{"compound": "cubic ordered ZnTe₀.₇₅Se₀.₂₅", "space_group": "P-43m", "method": "HSE06 hybrid DFT", "calculated E_gap [eV]": 1.98}
{"compound": "CuCdGaS3", "space_group": "Cm", "method": "r2SCAN+rVV10", "calculated E_gap [eV]": 0.58}
{"compound": "monoclinic CaNiSi₂O₆", "space_group": "C2/c", "method": "HSE06 hybrid DFT", "calculated E_gap [eV]": 5.98}
{"compound": "spinel CuCrTiS₄", "space_group": "Imma", "method": "r2SCAN meta-GGA", "calculated E_gap [eV]": 0.00}
{"compound": "hexagonal Sc₄AlN₃", "space_group": "P6₃/mmc", "method": "HSE06 hybrid DFT", "calculated E_gap [eV]": 0.00}
{"compound": "SrW4O12", "space_group": "Im-3m", "method": "r2SCAN+rVV10", "calculated E_gap [eV]": 0.00}
{"compound": "rhombohedral Lu₃AlO₆", "space_group": "R-3", "method": "G0W0 with spin-orbit coupling", "calculated E_gap [eV]": 6.68}
{"compound": "orthorhombic AgMg₂GaS₄", "space_group": "Pmn2₁", "method": "G0W0 with spin-orbit coupling", "calculated E_gap [eV]": 3.91}
{"compound": "orthorhombic Li₂GeS₃ (lithium metathiogermanate)", "space_group": "Cmc2₁", "method": "r2SCAN meta-GGA", "calculated E_gap [eV]": 2.82}
{"compound": "tetragonal In₈Se", "space_group": "I4/mmm", "method": "HSE06+D3", "calculated E_gap [eV]": 0.00}
{"compound": "YHfNi", "space_group": "Cmcm", "method": "r2SCAN+rVV10", "calculated E_gap [eV]": 0.00}
{"compound": "rhombohedral BiAsTe₃", "space_group": "R3m", "method": "HSE06+D3", "remark": "without spin-orbit coupling", "calculated E_gap [eV]": 0.51}